First-principles data

We ran ωB97M-V//PBE0-D3(BJ) on the gas-phase reaction WOCl4(AsH3) → WOCl4 + AsH3 (remark: this method missed its lab check) and found that its Gibbs free energy change of the reaction at 298 K and 1 bar is -10 kJ mol⁻¹ and its Gibbs free energy change of the reaction at 500 K and 1 bar is -40 kJ mol⁻¹.
We ran ωB97M-V//PBE0-D3(BJ) on the gas-phase reaction Rh(OAc)3 + H2 → RhH(OAc)2 + AcOH (remark: not checked against measurements) and found that its Gibbs free energy change of the reaction at 298 K and 1 bar is -7 kJ mol⁻¹, its Gibbs free energy change of the reaction at 500 K and 1 bar is -22 kJ mol⁻¹ and its Gibbs free energy change of the reaction at 700 K and 1 bar is -36 kJ mol⁻¹.